Compound  Space group  Case  Theory  Remark  Result  measured
CeScSb  I4/mmm  (1 0 0) surface, film 8.8 angstroms in thickness  GGA-PBEsol  -  mean distance to the nearest neighbour 3.059 Å; distance between the film's outermost nuclei 6.896 Å; shortest distance between two atoms 2.974 Å  -
NpOSe  P4/nmm  neutral vacant selenium site (VSe), 24 atoms per supercell, pure elements as reference  SCAN+rVV10  doubtful: it includes the strain energy of another functional's geometry  formation energy 1.9 eV  -
BaLa2SnO6  P2_1/c  -  HSE  -  volume 16 Å³ per atom  -
Tl3AsS3  R3m  under +1.6% of biaxial strain in the (0001) plane  GGA-PBEsol  -  lattice constant a 9.598 Å; lattice constant c 6.848 Å  unstrained Tl3AsS3 (ellisite, R3m): a = 9.571, c = 6.989 Å (hexagonal axes, X-ray diffraction)
NiCu2Al  I-4m2  (1 0 0) surface, film 3.6 angstroms in thickness  LDA  -  density of states within about 0.2 eV of the Fermi level 0.531 states/eV per atom  -
YSc2Pd4Zn  R-3m  substitutional indium impurity at the zinc site (InZn), 1 of 4 replaced  MACE-MPA-0 (machine-learned potential)  -  substitution energy -0.2 eV  -
WIr5Al4  P4/mmm  (1 1 0) surface, film 8.2 angstroms in thickness  HSE  doubtful  density of states within about 0.2 eV of the Fermi level 0.418 states/eV per atom  -
ZnAlSbTe  R3m  (11-20) surface, 6.5 Å film  HSE  -  calculated smallest direct gap 1.299 eV  -
CaSc2In3  P4/mmm  substitutional lanthanum impurity at the calcium site (LaCa), 1 of 4 replaced  r²SCAN  -  lattice constant a 3.645 Å; lattice constant c 11.03 Å; mean distance from the doped site to its 14 nearest neighbours 3.512 Å; change in volume per atom 1.042 %  -
TiTe  Pnma  (1 1 0) surface, film 9.7 angstroms in thickness  LDA  doubtful: it includes the strain energy of another functional's geometry  surface energy 1.4 J/m²  -
Cs2InBiI6  R3  -  GGA-PBEsol  -  calculated band gap 0.4 eV  -
Zr4V4RuNi3  Amm2  neutral ruthenium antisite on the zirconium site (Ru_Zr) (next to 6 Ni, 1 Ru, 5 V and 4 Zr), simulation box of 36 atoms  HSE  -  density of states within about 0.4 eV of the Fermi level 0.713 states/eV per atom  -
RbCl2  I4/mmm  (1 0 0) surface, film 6.7 angstroms in thickness  HISS  -  electron affinity 2.8 eV  -
CdGeN2  I-42d  (1 1 0) surface, film 5.2 angstroms in thickness  HSE  -  ionization energy 6.1 eV  -
Hf3Ru2Ir  P4/mmm  neutral vacant hafnium site (VHf) (next to 8 Ru), 24 atoms per supercell, pure elements as reference  r²SCAN  -  formation energy 3.3 eV  -
RbLaS2  R-3m  neutral vacant lanthanum site (VLa), simulation box of 28 atoms  LDA (VWN)  -  net spin moment of the cell 3 μB; largest spin moment on one atom 0.323 μB  -
Fr2NaAsBr6  Fm-3m  -  GAM  -  electron effective mass 0.42 electron masses  -
Si  P2_1/m  (0 1 0) surface, 9.6 Å slab, dangling bonds saturated with H  GGA-PBEsol  -  ionization energy 5.0 eV  -
Au3InGaSn  P2_1/m  neutral vacant gold site (VAu) (next to 3 Au, 3 Ga, 3 In and 1 Sn), 24 atoms per supercell, pure elements as reference  r²SCAN  -  formation energy 0.9 eV  -
Y4PtGa12  Im-3m  substitutional indium impurity at the gallium site (InGa) (12-fold site), 1 of 24 replaced  HSE  doubtful: it includes the strain energy of another functional's geometry  substitution energy 0.5 eV  -
ZnSiO3  Ibam  Bi substituting for Si, 1 in 8  DD-RSH-CAM  -  calculated gap between filled and empty levels 4.149 eV; net spin moment of the cell 1 μB; largest spin moment on one atom 0.280 μB  -
Ba4HfO6  R-3c  substitutional tantalum impurity at the hafnium site (TaHf), 1 of 4 replaced  SOGGA  -  net spin moment of the cell 1 μB; largest spin moment on one atom 0.093 μB  -
ordered W0.5Mo0.5Ge2  Cmmm  (0 1 0) surface, film 4.1 angstroms in thickness  r2SCAN+SOC  -  work function 4.6 eV  -
WIr3  Pm-3m  (1 1 1) surface, film 4.5 angstroms in thickness  HSE  -  calculated band gap 0.0 eV  -